| compound | space group | system | method | remark | result |
|---|---|---|---|---|---|
| Pb12S10TeSe | C2/m | - | HSE06 | - | E_mix (ref. Pb6S5Te and Pb6S5Se, both C2/m) 0.587 meV per atom |
| SnBe2SiAs4 | I-4 | - | HSE06 | - | calculated largest gap near E_F 1.314 eV; calculated E_LUMO − E_HOMO 1.314 eV |
| VNi | Pnma | - | MS0 | - | D(E) averaged from about 0.4 eV below to about 0.4 eV above E_F 0.925 states/eV per atom |
| Y5CuGa4 | P4/mmm | (101) surface, 13.7 Å film | HSE06 | - | E_vac − E_F 3.53 eV |
| Na6OTe2(10-10) surface | P-3m1 | 11.8 Å thick | MS0 | - | calculated direct gap E_g,dir 1.891 eV |
| SnHfTe4 | P3m1 | I at the Te position (ITe) (site 3 of 4), 1 out of 16 | LDA | - | D(E) averaged from about 0.4 eV below to about 0.4 eV above E_F 0.446 states/eV per atom |
| CuTi5HfTe2 | Amm2 | - | r2SCAN | - | V/N 18.2 Å^3/atom |
| NbHf2TiC4(11-20) surface | R3m | 8.0 Å thick | r²SCAN+SOC | - | D(E) averaged from about 0.2 eV below to about 0.2 eV above E_F 0.287 states/eV per atom |
| strontium peroxide (SrO2) | Cmcm | (100) slab, 10.3 Å thick | PBEsol | - | calculated VBM–CBM gap 2.52 eV |
| Ba2IrO4 | I4/mmm | - | r2SCAN | - | V/N 15.4 Å^3/atom |
| Al2Ga5P4Sb3 | Cm | neutral Ga antisite on the P site (GaP) (site 1 of 4), 42-site supercell, all Δμ = 0 relative to the elemental phases | PBEsol | doubtful | E_form 1.93 eV |
| TlSe-type thallium indium ditelluride(101) surface | - | 8.1 Å thick | PBEsol | - | ionization potential 4.79 eV |
| CuNiYLa(010) surface | Amm2 | 11.3 Å thick | r²SCAN+rVV10 | - | γ_surf 1.31 J/m² |
| potassium tantalate (KTaO3) | Cmmm | neutral vacant O site (VO) (site 3 of 3), supercell size: 30 atoms | r2SCAN | - | mean radial displacement of the defect's first coordination shell (positive outward) 0.079 Å; max. displacement of host atoms 0.088 Å |
| GaInAuCa | C2/m | - | r2SCAN | doubtful: it includes the strain energy of another functional's geometry | heat of formation -0.63 eV atom⁻¹ |
| CaMgCu | P4/nmm | - | r²SCAN+D3(BJ) | - | D(E) averaged from about 0.2 eV below to about 0.2 eV above E_F 0.566 states/eV per atom |
| rock-salt niobium carbide | - | Fe at the Nb position (FeNb), 1 out of 27 | HSE06 | - | D(E) averaged from about 0.4 eV below to about 0.4 eV above E_F 0.274 states/eV per atom; spin polarisation of the electronic states near the Fermi level -4.06 %; net spin magnetization integrated over the cell 4.258 μB; largest local spin magnetic moment μ_spin 3.636 μB |
| SnPb2S3(010) surface | Pmmn | 6.2 Å thick | BLYP | - | ionization potential 3.91 eV |
| Au2Sr2Ba5 | P-3m1 | neutral O interstitial (O_i), 36-site supercell, all Δμ = 0 relative to the elemental phases | PBEsol | - | E_form -5.27 eV |
| Fe3CoNi6 | P21/m | (010) surface, 8.0 Å film | WC | - | magnetic moment 1.42 Bohr magnetons per atom |
| In9Y2Mg | P4/mmm | neutral Y antisite on the In site (YIn) (site 1 of 4), 24-site supercell, all Δμ = 0 relative to the elemental phases | WC | doubtful: it includes the strain energy of another functional's geometry | E_form -0.84 eV |
| Ni6Rh3Co3Zr4 | Fmmm | - | r2SCAN | - | D(E) averaged from about 0.4 eV below to about 0.4 eV above E_F 0.511 states/eV per atom; spin polarisation of the electronic states near the Fermi level -53.71 %; largest local spin magnetic moment μ_spin 1.458 μB |
| TlAuBr4 | C2/m | Ga at the Tl position (GaTl), 20% Ga substitution | r²SCAN+rVV10 | - | a 7.680 Å; cell length b 12.89 Å; c 4.131 Å; ⟨d⟩ from the doped site to its 8 NNs 3.301 Å; relative variation of the volume per atom -1.014 % |
| In3PSb2 | P-3m1 | - | r2SCAN | - | D(E) averaged from about 0.4 eV below to about 0.4 eV above E_F 0.458 states/eV per atom |
| V2Pt2S3Se5 | P1 | Cr substituting for V (next to 3 S and 3 Se), 1 in 4 | r2SCAN | - | net spin magnetization integrated over the cell 5 μB; largest local spin magnetic moment μ_spin 2.793 μB |
| Sn4Ag3 | P-1 | Au at the Ag position (AuAg) (10-fold site), 1 out of 15 | r2SCAN | - | a 4.438 Å; cell length b 5.857 Å; c 6.980 Å; ⟨d⟩ from the doped site to its 10 NNs 2.959 Å; relative variation of the volume per atom -0.044 % |
| Al2Ga3InAs6 | P1 | Hg at the In position (HgIn), 1 out of 4 | r2SCAN | doubtful | energy of substitution 1.54 eV |
| Zr2CuZn6 | P-3m1 | (10-10) surface, 9.3 Å film | PET-OMAD-S (machine-learned potential) | - | γ_surf 1.56 J/m² |
| GaZnAgSe3(010) surface | Cm | 8.0 Å thick | PBEsol+D3(BJ) | - | electron affinity 4.15 eV |
| Ag5PO4Se | P4/nmm | Sn substituting for P, 1 in 4 | r2SCAN | - | energy of substitution 5.63 eV |
| AlInSc6N8 | P-42m | neutral vacant Sc site (VSc) (site 2 of 3), 32-site supercell, all Δμ = 0 relative to the elemental phases | LAK | doubtful: it includes the strain energy of another functional's geometry | E_form 9.20 eV |
| Heusler NbCo2Al | Fm-3m | (110) surface, 8.3 Å film | r2SCAN | doubtful | E_vac − E_F 4.46 eV |